* LuNbCo₂Ge₄ (Immm, #71): r²SCAN spin polarization P of the electric current (P < 0 for minority spin) 0.0 %, min. plasma freq. over all directions 2.15 eV, ħω_p (largest principal component) 2.87 eV, resistivity–MFP product 23.9 10⁻¹⁶ Ω m², best-axis ρλ product 19.8 10⁻¹⁶ Ω m², ρ × λ (worst-case axis) 34.6 10⁻¹⁶ Ω m²
* Sc₃Cd₄ (R-3, #148): r²SCAN spin polarization P of the electric current (P < 0 for minority spin) 0.0 %, min. plasma freq. over all directions 3.10 eV, ħω_p (largest principal component) 3.13 eV, resistivity–MFP product 17.8 10⁻¹⁶ Ω m², best-axis ρλ product 17.7 10⁻¹⁶ Ω m², ρ × λ (worst-case axis) 17.9 10⁻¹⁶ Ω m²
* YCoAl₂ (Cmcm, #63): r²SCAN spin polarization P of the electric current (P < 0 for minority spin) 0.0 %, min. plasma freq. over all directions 2.95 eV, ħω_p (largest principal component) 4.21 eV, resistivity–MFP product 13.7 10⁻¹⁶ Ω m², best-axis ρλ product 10.6 10⁻¹⁶ Ω m², ρ × λ (worst-case axis) 19.3 10⁻¹⁶ Ω m²
* Sr₂NbO₄ (P4/mmm, #123): r2SCAN+rVV10 spin polarization P of the electric current (P < 0 for minority spin) 0.0 %, rms electron velocity at the Fermi level 5.89 10⁵ m/s, min. plasma freq. over all directions 0.31 eV, resistivity–MFP product 29.0 10⁻¹⁶ Ω m², best-axis ρλ product 19.4 10⁻¹⁶ Ω m², ħω_p (largest principal component) 3.90 eV
* Y₃Pt₄ (R-3, #148): r²SCAN spin polarization P of the electric current (P < 0 for minority spin) 0.0 %, min. plasma freq. over all directions 2.73 eV, ħω_p (largest principal component) 3.08 eV, resistivity–MFP product 27.9 10⁻¹⁶ Ω m², best-axis ρλ product 24.4 10⁻¹⁶ Ω m², ρ × λ (worst-case axis) 30.1 10⁻¹⁶ Ω m²
* K₃Pd₂AuH₇ (P2/m, #10): r2SCAN+rVV10 spin polarization P of the electric current (P < 0 for minority spin) 0.0 %, rms electron velocity at the Fermi level 9.17 10⁵ m/s, min. plasma freq. over all directions 0.37 eV, resistivity–MFP product 48.6 10⁻¹⁶ Ω m², best-axis ρλ product 16.9 10⁻¹⁶ Ω m², ħω_p (largest principal component) 5.19 eV
* Y₃Tc₃Ga₈ (Immm, #71): r²SCAN spin polarization P of the electric current (P < 0 for minority spin) 0.0 %, min. plasma freq. over all directions 2.36 eV, ħω_p (largest principal component) 3.20 eV, resistivity–MFP product 22.8 10⁻¹⁶ Ω m², best-axis ρλ product 19.3 10⁻¹⁶ Ω m², ρ × λ (worst-case axis) 29.8 10⁻¹⁶ Ω m²
* Mg₂Ir₅B₂As (P4/mbm, #127): r²SCAN spin polarization P of the electric current (P < 0 for minority spin) 0.0 %